Calculated properties

| Crystal | System | Theory | Kinetic energy of the SiF along the normal (at 9.01 fs) [eV] | Kinetic energy of the SiF along the normal (at 18.86 fs) [eV] | Kinetic energy of the SiF along the normal (at 30.74 fs) [eV] | Kinetic energy of the SiF along the normal (at 45.5 fs) [eV] | Kinetic energy of the SiF along the normal (at 61.26 fs) [eV] | Kinetic energy of the SiF along the normal (at 81.16 fs) [eV] |
|---|---|---|---|---|---|---|---|---|
| F-substituted H:Si(100)-(2×1) (6.8 F/nm² replacing H, originally one H per dimer atom) | recoil ejection of SiF from the surface, kick along the outward normal to the group SiF as a whole, which has 3 Si-Si bonds to the surface and whose Si lies 1.51 Å below the highest atom, 1.18 nm² cell at 0 K, one trajectory after a recoil of 8.461 eV | r²SCAN molecular dynamics | 7.47 | 5.33 | 3.39 | 2.54 | 2.04 | 1.48 |